Relaxed structures from a DFT study of Zn at the coincidence interface of Ru(0001) with two sheets of graphene

They can include metastable forms and reference structures, such as a clean host or a free molecule. Learned potentials proposed many of the starting structures, and made any amorphous part.

A slab (C64Ru91Zn), relaxed in r2SCAN+rVV10 with the first 45 atoms held:
156
Lattice="9.4387 2.3355 0 -6.7419 7.0064 0 0 0 32.23" pbc="T T F"
C 0.99 0.979 9.718
C 2.339 0.591 9.763
C 3.349 1.564 9.815
C 0.652 2.34 9.763
C 9.419 2.34 9.763
C -0.696 2.728 9.815
C 8.071 2.727 9.815
C 3.01 2.925 9.8
C 1.661 3.314 9.815
C 5.372 3.507 9.839
C 4.023 3.898 9.829
C 7.733 4.089 9.8
C 6.385 4.48 9.829
C 3.686 5.261 9.839
C 6.048 5.844 9.839
C -4.065 6.236 9.815
C 4.7 6.234 9.829
C 4.363 7.597 9.8
C 3.015 7.985 9.815
C 4.696 1.176 9.93
C 7.061 1.758 9.931
C 5.709 2.147 9.916
C -1.033 4.089 9.93
C -2.381 4.481 9.916
C 1.326 4.673 9.931
C 2.339 5.649 9.916
C -2.72 5.847 9.931
C 2.005 7.013 9.93
C -0.021 5.062 10.002
C -1.71 6.819 10.002
C 0.657 7.403 10.002
C -0.358 6.428 10.066
Ru -0.355 1.76 13.117
Ru 2.34 1.753 13.117
Ru 5.035 1.762 13.11
Ru -1.71 4.089 13.11
Ru 1.001 4.087 13.111
Ru 3.694 4.088 13.114
Ru 6.385 4.1 13.114
Ru -5.756 6.429 13.117
Ru -3.065 6.421 13.111
Ru -0.358 6.428 13.096
Ru 2.343 6.426 13.11
Ru 5.028 6.424 13.114
Ru 0.99 8.775 13.111
Zn -3.851 6.191 3.232
C 2.311 0.584 6.482
C 4.67 1.168 6.507
C -0.386 1.363 6.469
C 7.03 1.752 6.499
C 1.973 1.946 6.473
C 0.625 2.335 6.471
C 9.39 2.335 6.473
C 4.333 2.53 6.491
C 2.985 2.919 6.482
C -2.071 3.114 6.492
C 6.693 3.114 6.488
C 5.345 3.503 6.49
C 0.288 3.698 6.49
C -1.06 4.087 6.503
C 7.704 4.087 6.479
C 2.648 4.282 6.488
C 1.3 4.671 6.499
C -3.757 4.865 6.504
C 5.007 4.866 6.489
C 3.659 5.255 6.491
C -1.397 5.449 6.521
C -2.746 5.839 6.517
C 6.019 5.838 6.496
C 0.962 6.033 6.512
C -0.386 6.423 6.522
C -5.443 6.617 6.479
C 3.322 6.617 6.492
C 1.974 7.006 6.5
C -3.083 7.201 6.506
C 4.333 7.59 6.491
C -0.723 7.785 6.515
C 1.637 8.369 6.49
Ru -1.706 2.537 15.158
Ru 0.993 2.536 15.156
Ru 3.69 2.534 15.158
Ru 6.384 2.536 15.157
Ru 9.079 2.535 15.156
Ru -3.055 4.869 15.156
Ru -0.357 4.872 15.151
Ru 2.341 4.87 15.157
Ru 5.036 4.87 15.162
Ru -4.402 7.204 15.156
Ru -1.704 7.204 15.151
Ru 0.989 7.205 15.151
Ru 3.686 7.204 15.158
Ru -0.358 1.757 17.288
Ru 2.339 1.756 17.288
Ru 5.036 1.754 17.287
Ru -1.706 4.093 17.287
Ru 0.989 4.093 17.287
Ru 3.686 4.091 17.29
Ru 6.384 4.091 17.29
Ru -5.752 6.427 17.289
Ru -3.054 6.427 17.287
Ru -0.358 6.427 17.284
Ru 2.337 6.427 17.287
Ru 5.035 6.428 17.29
Ru 0.989 8.761 17.287
Ru -1.707 2.534 19.422
Ru 0.99 2.534 19.421
Ru 3.687 2.533 19.422
Ru 6.384 2.533 19.422
Ru 9.08 2.533 19.421
Ru -3.055 4.869 19.422
Ru -0.358 4.869 19.422
Ru 2.338 4.869 19.422
Ru 5.035 4.869 19.423
Ru -4.403 7.204 19.421
Ru -1.706 7.204 19.422
Ru 0.99 7.204 19.422
Ru 3.686 7.204 19.422
Ru -0.358 1.756 21.558
Ru 2.338 1.756 21.558
Ru 5.035 1.756 21.559
Ru -1.706 4.092 21.559
Ru 0.99 4.091 21.559
Ru 3.687 4.091 21.559
Ru 6.384 4.092 21.559
Ru -5.752 6.427 21.558
Ru -3.055 6.427 21.559
Ru -0.358 6.427 21.558
Ru 2.338 6.427 21.559
Ru 5.035 6.427 21.559
Ru 0.99 8.763 21.559
Ru -1.705 2.535 23.689
Ru 0.991 2.535 23.689
Ru 3.688 2.535 23.689
Ru 6.385 2.534 23.689
Ru 9.082 2.535 23.689
Ru -3.054 4.87 23.689
Ru -0.357 4.87 23.689
Ru 2.34 4.87 23.689
Ru 5.036 4.87 23.689
Ru -4.402 7.205 23.689
Ru -1.705 7.205 23.689
Ru 0.991 7.206 23.689
Ru 3.688 7.206 23.689
Ru -0.358 1.757 25.733
Ru 2.339 1.757 25.733
Ru 5.036 1.757 25.733
Ru -1.706 4.093 25.733
Ru 0.991 4.093 25.733
Ru 3.688 4.093 25.733
Ru 6.384 4.093 25.733
Ru -5.751 6.428 25.733
Ru -3.054 6.428 25.733
Ru -0.358 6.428 25.733
Ru 2.339 6.428 25.733
Ru 5.036 6.428 25.733
Ru 0.991 8.764 25.733

A slab (C64Ru91), relaxed in r2SCAN+rVV10 with the first 45 atoms held:
155
Lattice="9.4387 2.3355 0 -6.7419 7.0064 0 0 0 32.23" pbc="T T F"
C 0.99 0.979 9.718
C 2.339 0.591 9.763
C 3.349 1.564 9.815
C 0.652 2.34 9.763
C 9.419 2.34 9.763
C -0.696 2.728 9.815
C 8.071 2.727 9.815
C 3.01 2.925 9.8
C 1.661 3.314 9.815
C 5.372 3.507 9.839
C 4.023 3.898 9.829
C 7.733 4.089 9.8
C 6.385 4.48 9.829
C 3.686 5.261 9.839
C 6.048 5.844 9.839
C -4.065 6.236 9.815
C 4.7 6.234 9.829
C 4.363 7.597 9.8
C 3.015 7.985 9.815
C 4.696 1.176 9.93
C 7.061 1.758 9.931
C 5.709 2.147 9.916
C -1.033 4.089 9.93
C -2.381 4.481 9.916
C 1.326 4.673 9.931
C 2.339 5.649 9.916
C -2.72 5.847 9.931
C 2.005 7.013 9.93
C -0.021 5.062 10.002
C -1.71 6.819 10.002
C 0.657 7.403 10.002
C -0.358 6.428 10.066
Ru -0.355 1.76 13.117
Ru 2.34 1.753 13.117
Ru 5.035 1.762 13.11
Ru -1.71 4.089 13.11
Ru 1.001 4.087 13.111
Ru 3.694 4.088 13.114
Ru 6.385 4.1 13.114
Ru -5.756 6.429 13.117
Ru -3.065 6.421 13.111
Ru -0.358 6.428 13.096
Ru 2.343 6.426 13.11
Ru 5.028 6.424 13.114
Ru 0.99 8.775 13.111
C 2.294 0.639 6.467
C 4.654 1.223 6.495
C -0.403 1.418 6.467
C 7.013 1.807 6.496
C 1.957 2.002 6.467
C 0.609 2.391 6.469
C 9.373 2.391 6.468
C 4.316 2.586 6.485
C 2.968 2.975 6.478
C -2.088 3.17 6.487
C 6.676 3.17 6.486
C 5.328 3.559 6.487
C 0.271 3.753 6.49
C -1.077 4.142 6.498
C 7.688 4.143 6.478
C 2.631 4.337 6.488
C 1.283 4.726 6.499
C -3.774 4.921 6.486
C 4.991 4.921 6.485
C 3.642 5.31 6.488
C -1.414 5.505 6.51
C -2.762 5.894 6.496
C 6.002 5.894 6.487
C 0.946 6.089 6.511
C -0.403 6.478 6.516
C -5.459 6.673 6.466
C 3.305 6.673 6.487
C 1.957 7.062 6.498
C -3.1 7.257 6.486
C 4.317 7.646 6.478
C -0.74 7.841 6.508
C 1.62 8.425 6.488
Ru -1.706 2.537 15.158
Ru 0.993 2.536 15.156
Ru 3.69 2.534 15.158
Ru 6.384 2.536 15.156
Ru 9.079 2.535 15.156
Ru -3.055 4.869 15.156
Ru -0.357 4.872 15.151
Ru 2.341 4.87 15.157
Ru 5.036 4.87 15.163
Ru -4.402 7.204 15.156
Ru -1.704 7.204 15.151
Ru 0.989 7.205 15.151
Ru 3.686 7.204 15.158
Ru -0.358 1.757 17.288
Ru 2.339 1.756 17.288
Ru 5.036 1.754 17.287
Ru -1.706 4.093 17.287
Ru 0.989 4.093 17.287
Ru 3.686 4.091 17.29
Ru 6.384 4.091 17.29
Ru -5.752 6.427 17.288
Ru -3.054 6.427 17.287
Ru -0.358 6.427 17.284
Ru 2.337 6.427 17.287
Ru 5.035 6.428 17.29
Ru 0.989 8.761 17.287
Ru -1.707 2.534 19.422
Ru 0.99 2.534 19.421
Ru 3.687 2.533 19.422
Ru 6.384 2.533 19.422
Ru 9.08 2.533 19.421
Ru -3.055 4.869 19.422
Ru -0.358 4.869 19.422
Ru 2.338 4.869 19.422
Ru 5.035 4.869 19.423
Ru -4.403 7.204 19.421
Ru -1.706 7.204 19.422
Ru 0.99 7.204 19.422
Ru 3.686 7.204 19.422
Ru -0.358 1.756 21.558
Ru 2.338 1.756 21.558
Ru 5.035 1.756 21.559
Ru -1.706 4.092 21.559
Ru 0.99 4.091 21.559
Ru 3.687 4.091 21.559
Ru 6.384 4.092 21.559
Ru -5.752 6.427 21.558
Ru -3.055 6.427 21.559
Ru -0.358 6.427 21.558
Ru 2.338 6.427 21.559
Ru 5.035 6.427 21.559
Ru 0.99 8.763 21.559
Ru -1.705 2.535 23.689
Ru 0.991 2.535 23.689
Ru 3.688 2.535 23.689
Ru 6.385 2.534 23.689
Ru 9.082 2.535 23.689
Ru -3.054 4.87 23.689
Ru -0.357 4.87 23.689
Ru 2.34 4.87 23.689
Ru 5.036 4.87 23.689
Ru -4.402 7.205 23.689
Ru -1.705 7.205 23.689
Ru 0.991 7.206 23.689
Ru 3.688 7.206 23.689
Ru -0.358 1.757 25.733
Ru 2.339 1.757 25.733
Ru 5.036 1.757 25.733
Ru -1.706 4.093 25.733
Ru 0.991 4.093 25.733
Ru 3.688 4.093 25.733
Ru 6.384 4.093 25.733
Ru -5.751 6.428 25.733
Ru -3.054 6.428 25.733
Ru -0.358 6.428 25.733
Ru 2.339 6.428 25.733
Ru 5.036 6.428 25.733
Ru 0.991 8.764 25.733
